Computed values

* Ge20H46N2O2Zn2 (space group P-1, no. 2): DD-PBE0 calculated band gap 4.87 eV
* Cd2ZnSe3 (space group P3m1, no. 156), on the lattice of Cd2ZnS3: Stillinger-Weber (force field) modulus of rigidity (Hill average) 34.98 GPa, VRH Young's modulus 92.08 GPa, elastic stiffness constant C11 121.9 GPa, elastic stiffness constant C12 55.34 GPa, elastic stiffness constant C13 62.59 GPa, elastic stiffness constant C33 153.1 GPa
* Ag3Pd5 (space group Imm2): rev-vdW-DF2 DOS near E_F (about ±0.2 eV) 0.898 states/eV per atom
* K4WO5 (space group I4, no. 79), +2% biaxial strain in the (110) plane: PBEsol+D3(BJ)-ATM average volume per atom 17.0 A^3/atom
* ZrTaSnS6 (space group Cm), +1% biaxial strain in the (001) plane, other dimensions held: TM DOS near E_F (about ±0.2 eV) 0.274 states/eV per atom
* Cu4Ag2Al9 (space group C2/m, no. 12), +1.5% uniaxial strain along [010]: N12 DOS near E_F (about ±0.4 eV) 0.327 states/eV per atom, strain-induced change in total energy 1.138 meV per atom, stress along the uniaxial loading direction (positive for tension) 1.802 GPa
* CsMnBiCl6 (space group P312, no. 149): PBEsol+DMFT largest local d moment surviving at long times in the paramagnet 4.858 Bohr magnetons, instantaneous d-shell moment (maximum over sites) 4.872 Bohr magnetons
* HfTa3Nb2Ru6 (space group P4mm): GGA-PBEsol elastic stiffness constant C33 326.7 GPa, elastic stiffness constant C44 79.97 GPa, polycrystalline Poisson's ratio ν (Hill average) 0.350, longitudinal sound speed in the polycrystalline material 5.166 km/s, S-wave velocity of the polycrystalline material 2.479 km/s, elastic Debye temperature θ_D 331.4 K